Calculated properties

At the LDA level, GaInLi2Se4 (space group I-4) (at 8 GPa) shows a calculated minimum direct energy gap of 2.222 eV.

At the r2SCAN+rVV10 level, Ga2RhAl3 (space group Immm) shows a calculated band gap of 0.00 eV.